Simulation summary

N12 run on Zr3VO (Cmcm, no. 63), spins ferromagnetic finished: magnetization M = 0.33 μ_B/atom
PET-OMAD-S (machine-learned potential) run on LiAlC (P63/mmc, no. 194) (remark: without LO-TO splitting) finished: maximum zone-center phonon frequency (no LO-TO splitting) = 746 cm⁻¹
DFT (r2SCAN) run on Nb4Mo3Ni2 (P-3m1, no. 164) finished: average volume per atom = 15.7 Å3/atom
DFT (PBEsol) run on Fe7Pt (Cmmm), +1% biaxial strain in the (010) plane (remark: doubtful) finished: energy difference ΔE with respect to the unstrained lattice = 2.805 meV atom⁻¹